## clean m-ZrO2(-111), Si atom (bonded to 2 H and 2 N, and to O of the surface) of intact adsorbed SiH2(NEt2)2, adsorbate coverage of 0.75 per nm²
r2SCAN+rVV10 results
shortest bond length Si-H: 1.57 Å
longest bond length Si-H: 1.60 Å
shortest bond length Si-N: 1.73 Å
longest bond length Si-N: 1.84 Å
bond length Si-O (to the surface): 1.72 Å
height above the adsorbate-free surface's top heavy atom: 1.1 Å

## bare Ta(110), Si atom (in SiH3; bonded to 3 H, and to 3 Ta of the surface) of the adsorbed product of the step SiH4 → SiH3* + H*, coverage 0.81 per nm²
r2SCAN+rVV10 results
remark: the product may have lower forms
shortest bond length Si-H: 1.49 Å
longest bond length Si-H: 1.67 Å
shortest bond length Si-Ta (to the surface): 2.60 Å
longest bond length Si-Ta (to the surface): 2.63 Å
height above the adsorbate-free surface's top heavy atom: 1.9 Å